SrZnSi in P$\bar{6}$m2, no. 187 by r2SCAN+D3(BJ) → density of electronic states g(E) within roughly 0.4 eV on either side of the Fermi level 0.305 states/eV per atom
La2Pt3As in Fmmm, Bi substituting for As, 1 in 6 by vdW-DF2 → density of electronic states g(E) within roughly 0.4 eV on either side of the Fermi level 0.494 states/eV per atom
cubic perovskite BaNbO$_3$, Nb-site Ta, on 1 of 8 sublattice sites by HSE12s (remark: doubtful: the k-mesh, or the interpolation on it, may be too coarse) → density of electronic states g(E) within roughly 0.4 eV on either side of the Fermi level 0.246 states/eV per atom
NbNiSn in P6$_3$/mmc, no. 194, neutral vacancy on the Ni sublattice, 36-atom simulation cell by r2SCAN → density of electronic states g(E) within roughly 0.4 eV on either side of the Fermi level 0.792 states/eV per atom
Ca$_3$Pt$_2$In$_3$ in P31m, no. 157 by r2SCAN+rVV10+SOC → density of electronic states g(E) within roughly 0.4 eV on either side of the Fermi level 0.524 states/eV per atom
CaLa2Zn in Immm, neutral Ca vacancy, 36-atom cell by HISS → density of electronic states g(E) within roughly 0.4 eV on either side of the Fermi level 0.754 states/eV per atom
Ta$_4$Nb$_2$C$_3$ in P3m1, no. 156, C-site P (site 1 of 3), on 1 of 12 sublattice sites by optB86b-vdW → density of electronic states g(E) within roughly 0.4 eV on either side of the Fermi level 0.378 states/eV per atom
TiMo2GaC2 in P63/mmc, neutral Ga-on-Ti antisite, 48-atom cell by r2SCAN → density of electronic states g(E) within roughly 0.4 eV on either side of the Fermi level 0.423 states/eV per atom
Mg4Au3Cu in R-3m, neutral Au vacancy (8-fold site), 32-atom cell by r2SCAN → density of electronic states g(E) within roughly 0.4 eV on either side of the Fermi level 0.278 states/eV per atom
TaNb$_2$Mo$_3$ in Cmmm, no. 65 by PBEsol → density of electronic states g(E) within roughly 0.4 eV on either side of the Fermi level 0.741 states/eV per atom
RuRh$_2$Ga$_3$ in P$\bar{3}$m1, no. 164, neutral vacancy on the Ga sublattice (next to 7 Rh and 1 Ru), 36-atom simulation cell by r2SCAN (remark: doubtful) → density of electronic states g(E) within roughly 0.4 eV on either side of the Fermi level 0.320 states/eV per atom
LiZrMn$_2$Se$_6$ in P$\bar{3}$m1, no. 164, neutral Se antisite on the Mn site, 30-atom simulation cell by HSE06 → density of electronic states g(E) within roughly 0.4 eV on either side of the Fermi level 0.254 states/eV per atom, spin polarisation in the vicinity of the Fermi level 96.67 %, net spin magnetization integrated over the cell 18 μ_B, largest atomic spin magnetic moment 4.161 μ_B
Ca$_2$BiAs in P4/mmm, no. 123 by HSE06 → density of electronic states g(E) within roughly 0.4 eV on either side of the Fermi level 0.342 states/eV per atom
ordered Mg$_{0.5}$Zn$_{0.5}$La$_2$ in P4/mmm, no. 123, neutral vacancy on the Mg sublattice, 24-atom simulation cell by r2SCAN → density of electronic states g(E) within roughly 0.4 eV on either side of the Fermi level 1.261 states/eV per atom
cubic zirconium(III) nitride by PBEsol → density of electronic states g(E) within roughly 0.4 eV on either side of the Fermi level 0.314 states/eV per atom
rhombohedral trinickel carbide, C-site Br, on 1 of 8 sublattice sites by PBEsol → density of electronic states g(E) within roughly 0.4 eV on either side of the Fermi level 0.645 states/eV per atom
Sr$_4$MgIn$_3$ in R$\bar{3}$m, no. 166 by HSE06 → density of electronic states g(E) within roughly 0.4 eV on either side of the Fermi level 0.509 states/eV per atom, G$_{VRH}$ 18.17 GPa, E$_{Hill}$ 44.46 GPa, elastic modulus C$_{11}$ 59.72 GPa, elastic modulus C$_{12}$ 13.72 GPa, elastic modulus C$_{13}$ 6.79 GPa
Sr3Ta2TiO9 in P-3m1, N substituting for O (next to 2 Ta), 3.7% N by r2SCAN → density of electronic states g(E) within roughly 0.4 eV on either side of the Fermi level 0.217 states/eV per atom
L12 TaCo$_3$, Co-site Li, on 1 of 24 sublattice sites by HSE06 → density of electronic states g(E) within roughly 0.4 eV on either side of the Fermi level 0.317 states/eV per atom
La$_2$IrSn$_8$ in Cmmm, no. 65, Sn-site Ga (site 2 of 3), on 1 of 24 sublattice sites by PBEsol → density of electronic states g(E) within roughly 0.4 eV on either side of the Fermi level 0.405 states/eV per atom
CdHgOSe in Pca2$_1$, no. 29, Hg-site Cu, on 1 of 8 sublattice sites by r2SCAN → density of electronic states g(E) within roughly 0.4 eV on either side of the Fermi level 0.180 states/eV per atom, spin polarisation in the vicinity of the Fermi level -20.92 %, net spin magnetization integrated over the cell 1.029 μ_B, largest atomic spin magnetic moment 0.397 μ_B
La$_3$Co$_2$Ge$_4$ in C2/m, no. 12 by r2SCAN+SOC → density of electronic states g(E) within roughly 0.4 eV on either side of the Fermi level 0.596 states/eV per atom
NbW$_2$Ge$_2$Si$_4$ in Fmm2, no. 42 by PBEsol → density of electronic states g(E) within roughly 0.4 eV on either side of the Fermi level 0.238 states/eV per atom
V$_6$WO$_{12}$ in R$\bar{3}$, no. 148, neutral W antisite on the vanadium site, 38-atom simulation cell by HSE06 → density of electronic states g(E) within roughly 0.4 eV on either side of the Fermi level 0.005 states/eV per atom, net spin magnetization integrated over the cell 23 μ_B, largest atomic spin magnetic moment 1.677 μ_B